Simulation summary

We ran LAK ΔSCF on r²SCAN geometries on an O atom (of a hydroxyl; neighbours Zn at 2.16 Å (which has 4 O), Zn at 2.19 Å (4 O), Zn at 2.19 Å (4 O); H at 0.974 Å; 0.97 Å from the defect) at interstitial H (charge -1; as a hydroxyl; nearest metals Zn at 2.3 Å, Zn at 2.5 Å, Zn at 2.8 Å, Zn at 3.0 Å and Zn at 3.4 Å) in non-crystalline Ga-Zn oxide of metal composition Ga:Zn = 1:5 (remark: a learned potential made the glass; metals trap two of the electrons, and in HSE06 such forms are almost never as stable as charge +1; includes a lasting rearrangement of the glass; without the cell's charged background, about 0.2 eV higher per unit of positive charge) and found that its O 1s XPS binding energy shift vs. the mean over O atoms in the defect-free film is 1.11 eV.

When an O atom (neighbours Ga at 1.83 Å (which has 4 O), Ga at 1.93 Å (4 O), Ga at 1.94 Å (5 O)) in amorphous In-Ga oxide (In:Ga = 1:2) (defect-free, quenched sample 6) is calculated with r²SCAN ΔSCF (remark: not checked against measurements; a learned potential made the glass), the O 1s XPS binding energy shift vs. the mean over O atoms in the defect-free film is 0.65 eV.

When an O atom (of a hydroxyl; neighbours In at 2.24 Å (which has 6 O), In at 2.25 Å (5 O), Zn at 2.27 Å (5 O); H at 0.970 Å; 0.97 Å from the defect) at interstitial H (charge +1; as a hydroxyl; nearest metals In at 2.6 Å, In at 2.6 Å, Zn at 2.7 Å, Zn at 2.7 Å and In at 3.0 Å) in a-InGaZnO (In:Ga:Zn = 5:1:6) is calculated with LAK ΔSCF on r²SCAN geometries (remark: a learned potential made the glass; without the cell's charged background, about 0.2 eV higher per unit of positive charge), the O 1s XPS binding energy shift vs. the mean over O atoms in the defect-free film is 1.48 eV.

When an O atom (bonded to 4 Hf at 2.06 to 2.51 Å; 2.6 Å from the defect's centre; 4.3 Å into the amorphous HfO2 from the interface) at an O vacancy (charge -2; spin moment 2 μB; 5.1 Å into the amorphous HfO2 from the interface) in a stack of amorphous HfO₂/amorphous Al₂O₃ heterostructure is calculated with HSE06 ΔSCF (remark: atoms' shifts narrowly missed their lab check; one small model of the interface; the mean of any spin-split line; includes a wider rearrangement of the stack), the oxygen 1s binding energy minus its average over the interior of the amorphous HfO₂ lacking the defect is -0.42 eV.

When the Al–Y complex (Al_Hf–Y_Hf) in ZrHfO₄ (Pc) (polar orthorhombic phase, Hf and Zr in alternate (001) planes, charge -2, atom: O with 1 Al at 2.00 Å, 2 Zr at 2.08 to 2.22 Å and 1 Y at 2.45 Å, 2.0 Å from the defect) is calculated with PBEsol ΔSCF on r²SCAN geometries (remark: such values missed their lab check), the O 1s binding energy shift with respect to the corresponding site in the pristine bulk is -0.68 eV and the O 1s binding energy minus its site-averaged value in the defect-free lattice is -0.45 eV.

When an O atom (neighbours Ga at 1.85 Å (which has 4 O), Zn at 1.99 Å (3 O), Zn at 2.07 Å (3 O), Zn at 2.10 Å (4 O); 2.45 Å from the defect) at an O vacancy (charge 0; the missing O was bonded to 1 Ga and 3 Zn; nearest metals Ga at 1.4 Å, Zn at 1.7 Å, Zn at 1.7 Å, Zn at 2.3 Å and Zn at 3.3 Å) in a-InGaZnO (In:Ga:Zn = 1:1:2) is calculated with HSE06 ΔSCF on r²SCAN geometries (remark: not checked against measurements; a learned potential made the glass), the O 1s XPS binding energy shift vs. the mean over O atoms in the defect-free film is 0.14 eV.

When an O atom (bonded to 1 Si at 1.73 Å, 1 Zr at 2.14 Å and 1 Hf at 2.14 Å; 5.4 Å from the defect's centre; 0.3 Å into the amorphous SiO2 from the interface) at interstitial H (charge -1; 0.4 Å into the amorphous SiO2 from the interface) in a stack of orthorhombic Hf₀.₅Zr₀.₅O₂(100)/amorphous SiO₂ stack is calculated with r²SCAN ΔSCF on HSE06 geometries (remark: atoms' shifts narrowly missed their lab check; one small model of the interface; the alloy is an ordered stand-in), the O 1s core-level shift relative to the same atom in the defect-free structure is -0.20 eV.

We ran HSE06 ΔSCF on an O atom (bonded to 2 Ga at 1.84 to 1.88 Å and 1 In at 2.07 Å; 4.5 Å from the defect's centre; 4.3 Å into the amorphous InGaZnO4 from the other interface) at an O vacancy (charge +2; 6.5 Å into the amorphous InGaZnO4 from the interface) in a stack of amorphous HfO₂/amorphous InGaZnO₄ heterostructure (remark: atoms' shifts narrowly missed their lab check; one small model of the interface) and found that its oxygen 1s binding energy minus its average over the interior of the amorphous InGaZnO₄ lacking the defect is 0.57 eV.

We ran PBEsol ΔSCF on HSE06 geometries on an O atom (bonded to 2 Si at 1.61 to 1.65 Å with an angle of 153°; 3.5 Å from the defect's centre; 0.4 Å into the amorphous SiO2 from the interface) at a Si dangling bond (backed by three Si) (charge 0; spin moment 1 μB; 0.8 Å into the Si from the interface) in a stack of (001)Si/SiO₂ structure (remark: atoms' shifts narrowly missed their lab check; one small model of the interface; the mean of any spin-split line) and found that its oxygen 1s binding energy minus its average over the interior of the amorphous SiO₂ lacking the defect is -1.03 eV.

We ran r²SCAN ΔSCF on the La–Ta complex (La_Zr–Ta_Zr) in monoclinic ZrO₂ (P2₁/c) (charge 0, atom: O with 1 Ta at 1.94 Å, 1 Zr at 2.12 Å and 1 La at 2.45 Å, 1.9 Å from the defect) (remark: such values missed their lab check) and found that its O 1s binding energy shift with respect to the corresponding site in the pristine bulk is 0.10 eV, its O 1s binding energy minus its site-averaged value in the defect-free lattice is -0.13 eV, its O 1s BE shift due to initial-state effects, relative to the same lattice site in the pristine bulk is 0.21 eV and its ΔE_B(O 1s) due to final-state effects (vs. the same site in the pristine host) is -0.11 eV.

When an O atom (of a hydroxyl; neighbours In at 2.23 Å (which has 6 O), In at 2.24 Å (5 O), In at 2.35 Å (6 O); H at 1.027 Å; 1.03 Å from the defect) at interstitial H (charge -1; as a hydroxyl; nearest metals In at 2.3 Å, In at 2.4 Å, In at 2.7 Å, In at 2.9 Å and In at 2.9 Å) in non-crystalline In-Ga oxide of metal composition In:Ga = 3:1 is calculated with r²SCAN ΔSCF (remark: a learned potential made the glass; metals trap two of the electrons, and in HSE06 such forms are almost never as stable as charge +1; without the cell's charged background, about 0.2 eV higher per unit of positive charge), the O 1s XPS binding energy shift vs. the mean over O atoms in the defect-free film is 0.65 eV.

We ran LAK ΔSCF on r²SCAN geometries on an O atom (neighbours In at 2.06 Å (which has 6 O), In at 2.07 Å (6 O), In at 2.08 Å (6 O); 3.86 Å from the defect) at an O vacancy holding one H (charge -1; as H on metal; the missing O was bonded to 1 In and 3 Zn; nearest metals Zn at 1.9 Å, Zn at 2.1 Å, Zn at 2.1 Å, In at 2.2 Å and Zn at 3.1 Å) in non-crystalline In-Zn oxide of metal composition In:Zn = 1:3 (remark: not checked against measurements; a learned potential made the glass; it may ionize in a larger cell; metals trap two of the electrons, and in HSE06 such forms are almost never as stable as charge +1; without the cell's charged background, about 0.2 eV higher per unit of positive charge) and found that its O 1s XPS binding energy shift vs. the mean over O atoms in the defect-free film is -0.50 eV.

We ran HSE06 ΔSCF on r²SCAN geometries on an O atom (neighbours Ga at 1.87 Å (which has 4 O), Ga at 1.89 Å (4 O), Zn at 1.99 Å (4 O)) in non-crystalline Ga-Zn oxide of metal composition Ga:Zn = 2:1 (no defects, quench #8) (remark: not checked against measurements; a learned potential made the glass) and found that its O 1s XPS binding energy shift vs. the mean over O atoms in the defect-free film is 0.20 eV.

When an O atom (neighbours Ga at 1.88 Å (which has 4 O), Ga at 1.95 Å (5 O), In at 2.09 Å (5 O)) in amorphous In-Ga oxide (In:Ga = 1:1) (defect-free, quenched sample 5) is calculated with r²SCAN ΔSCF (remark: not checked against measurements; a learned potential made the glass), the O 1s XPS binding energy shift vs. the mean over O atoms in the defect-free film is 0.55 eV.

We ran PBEsol ΔSCF on r²SCAN geometries on the Ti–O complex (Ti_In–Oᵢ) in c-In₂O₃ (charge +1, on the In site with 6 O at 2.13 to 2.23 Å, atom: O with 1 O at 1.47 Å, 1 Ti at 2.02 Å and 2 In at 2.21 to 2.33 Å, bonded to the defect's own O) (remark: such values missed their lab check) and found that its binding-energy shift of the O 1s photoemission peak from its position in the defect-free material is 2.81 eV.

We ran PBEsol ΔSCF on HSE06 geometries on an O atom (bonded to 2 Si at 1.61 to 1.63 Å with an angle of 159°; 2.3 Å from the defect's centre; 0.1 Å into the Si0.75Ge0.25 from the Si0.75Ge0.25/SiO2 interface at the channel's lower face) at a Si dangling bond (backed by two Ge and one O) with added S (charge 0; spin moment 1 μB; 0.8 Å into the amorphous SiO2 from the Si0.75Ge0.25/SiO2 interface at the channel's lower face) in a stack of HfO₂/SiO₂ on strained Si₀.₇₅Ge₀.₂₅(001) with the in-plane lattice constant of Si (remark: atoms' shifts narrowly missed their lab check; one small model of the interface; the alloy is an ordered stand-in; the mean of any spin-split line) and found that its O 1s core-level shift relative to the same atom in the defect-free structure is -0.56 eV.

When the Sc–vacancy complex (Sc_Mg–V_O) in B1 MgO (charge +1, atom: O with 1 Sc at 2.10 Å and 5 Mg at 2.13 to 2.14 Å, 2.1 Å from the defect) is calculated with PBEsol ΔSCF on r²SCAN geometries (remark: such values missed their lab check), the binding-energy shift of the O 1s photoemission peak from its position in the defect-free material is 0.60 eV.

When the O atom (of those within 4 Å) whose 1s level changes most at interstitial H (charge -1) in a-InGaZnO (In:Ga:Zn = 1:2:1) is calculated with HSE06 ΔSCF on r²SCAN geometries (remark: not checked against measurements; a learned potential made the glass; without the cell's charged background, about 0.2 eV higher per unit of positive charge; most sites include a lasting rearrangement of the glass; most sites probably have a lower form), the O 1s XPS binding-energy shift from the element's mean in the defect-free film (31-site average) is -0.25 eV, the minimum ΔE_B(O 1s) over 31 sites, referenced to the mean for O in the defect-free film is -0.89 eV, the XPS binding-energy shift of O 1s from the oxygen average in the defect-free film (highest value among 31 sites) is 0.77 eV, the O 1s core-level binding energy shift relative to the O average in the defect-free film, averaged over the 6 sites bonded to 2 Ga and 1 Zn is -0.40 eV, the O 1s core-level binding energy shift relative to the O average in the defect-free film, averaged over the 4 sites bonded to 1 In and 2 Ga is -0.51 eV and the average O 1s binding energy shift of the 4 O atoms coordinated by 1 In, 2 Ga and 1 Zn, with respect to the O average in the defect-free film is 0.00 eV.

When an O atom (neighbours Zn at 1.99 Å (which has 4 O), In at 2.08 Å (5 O), In at 2.14 Å (5 O); 2.47 Å from the defect) at an O vacancy holding one H (charge -1; as H on metal; the missing O was bonded to 2 In and 2 Zn; nearest metals In at 1.9 Å, Zn at 2.1 Å, Zn at 2.1 Å, In at 2.2 Å and Zn at 3.5 Å) in non-crystalline In-Zn oxide of metal composition In:Zn = 1:2 is calculated with HSE06 ΔSCF on r²SCAN geometries (remark: not checked against measurements; a learned potential made the glass; it may ionize in a larger cell; metals trap two of the electrons, and in HSE06 such forms are almost never as stable as charge +1; without the cell's charged background, about 0.2 eV higher per unit of positive charge), the O 1s XPS binding energy shift vs. the mean over O atoms in the defect-free film is -0.61 eV.

When an O atom (bonded to 2 Si at 1.60 to 1.61 Å with an angle of 135°; 4.0 Å from the defect's centre; 2.3 Å into the amorphous SiO2 from the SiO2/HfO2 interface nearest the channel's lower face) at an O vacancy (charge 0; 2.5 Å into the amorphous SiO2 from the Si/SiO2 interface at the channel's lower face) in a stack of HfO₂/SiO₂ on a (001)-oriented silicon substrate is calculated with PBEsol ΔSCF on HSE06 geometries (remark: atoms' shifts narrowly missed their lab check; one small model of the interface; atoms move off their sites), the O 1s core-level shift relative to the same atom in the defect-free structure is 0.03 eV, the initial-state contribution to the O 1s core-level shift relative to the same atom without the defect is -0.04 eV and the final-state (screening) contribution to the O 1s binding energy shift relative to the same atom in the defect-free structure is 0.07 eV.

We ran LAK ΔSCF on r²SCAN geometries on an O atom (neighbours In at 2.07 Å (which has 5 O), In at 2.12 Å (5 O), In at 2.18 Å (6 O), In at 2.22 Å (6 O)) in a-InGaZnO (In:Ga:Zn = 10:1:1) (no defects, quench #6) (remark: not checked against measurements; a learned potential made the glass) and found that its O 1s XPS binding energy shift vs. the mean over O atoms in the defect-free film is 0.12 eV.

We ran LAK ΔSCF on r²SCAN geometries on an O atom (neighbours In at 2.11 Å (which has 5 O), In at 2.16 Å (6 O), In at 2.31 Å (6 O), In at 2.36 Å (6 O)) in non-crystalline In-Zn oxide of metal composition In:Zn = 5:1 (no defects, quench #3) (remark: not checked against measurements; a learned potential made the glass) and found that its O 1s XPS binding energy shift vs. the mean over O atoms in the defect-free film is -0.08 eV.

When an O atom (bonded to W) of intact adsorbed WOCl4 on O-covered Ir(111) (0.25 ML, fcc sites, 2×2) (adsorption density 0.98 nm⁻²) is calculated with PBEsol ΔSCF on r²SCAN+rVV10 geometries (remark: not checked against measurements; partly dissociated, with a bond stretched by over 18%; at best metastable, as a reacted form is lower; a bond of the surface opens), the O 1s BE shift (after adding the work function of the surface without adsorbates, reference: O attached to W in WOCl₄ vapor) is -3.19 eV.

We ran LAK ΔSCF on r²SCAN geometries on an O atom (neighbours Ga at 1.80 Å (which has 4 O), In at 2.10 Å (5 O), In at 2.16 Å (6 O)) in a-InGaZnO (In:Ga:Zn = 3:2:1) (no defects, quench #6) (remark: not checked against measurements; a learned potential made the glass) and found that its O 1s XPS binding energy shift vs. the mean over O atoms in the defect-free film is 0.19 eV.